Compound  Space group  Method  CIELAB lightness  CIE a*  CIELAB b*  C* (CIELAB color)
Hf<sub>4</sub>IrAg  P4/mmm  r²SCAN  78  -3  4  5
RhPt<sub>2</sub>Zn  P4/mmm  r²SCAN  84  0.00  2  2
YAu<sub>4</sub>Bi  P6/mmm  r²SCAN  88  -2  10  10
V<sub>2</sub>FeNi  P4/mmm  r²SCAN  77  1  -1  1
Y<sub>3</sub>PdCu<sub>2</sub>  Cmmm  r²SCAN  72  1  15  15
CaTaNbIr<sub>2</sub>  I-4m2  r²SCAN  71  2  -1  2
ordered ScIrGa<sub>1.5</sub>Al<sub>0.5</sub>  Cm  r²SCAN  77  2  6  7
ScMg2In  Amm2  r²SCAN  81  2  4  5
TiRuRhIr  Pmmm  r²SCAN  84  -1  -3  4
Zr<sub>3</sub>Cu<sub>4</sub>  I4/mmm  r²SCAN  79  -1  -1  1
ScCo<sub>2</sub>  P6<sub>3</sub>/mmc  r²SCAN  82  0.00  2  2
Y<sub>2</sub>AgAl  Fm-3m  r²SCAN  74  2  2  2
Sr<sub>3</sub>La<sub>3</sub>ScSe<sub>8</sub>  R-3m  r2SCAN+rVV10  43  1  -11  11
Sr<sub>2</sub>PdAu<sub>7</sub>  P-4m2  r²SCAN  76  -2  8  9
La<sub>2</sub>ZnAl<sub>3</sub>  P6<sub>3</sub>/mmc  r²SCAN  83  -2  -1  3
Sc<sub>6</sub>CuAl<sub>5</sub>  Cmmm  r²SCAN  80  0.00  5  5